First-principles data

We ran r2SCAN on Mg3HgO4 in C2/m and found that its ΔE_f is -2.18 eV/atom.
When Sn2GeSi in P-6m2, hexagonal is calculated with SevenNet-l3i5 (machine-learned potential), the incompressibility is 53 GPa.
When gamma-Ni2SiO4 ((110) in-plane biaxial strain of +0.8%) is calculated with PBEsol+DMFT, the max. long-lived d moment (PM state) is 1.880 μ_B and the largest instantaneous d-electron local moment is 1.912 μ_B.
We ran PBEsol on K2Cu2SeS in C2/m, monoclinic and found that its incompressibility is 44 GPa.
When Ti4PdAu intermetallic in Cmmm, orthorhombic is calculated with LDA, the density of states N(E) averaged over approximately E_F ± 0.2 eV is 0.626 states/eV per atom.
When beryllium zinc oxide (BeZn3O4) in I-42m, tetragonal (at a pressure of 7.5 GPa) is calculated with PBEsol, the cell volume per atom is 9.9 Å³/atom.
We ran PBEsol on Ti3NbAl4 intermetallic in C2/m, monoclinic and found that its ΔE_f is -0.40 eV/atom.
When RbCsNa2SeS in Imm2 is calculated with rev-vdW-DF2, the cell volume per atom is 30.4 Å³/atom.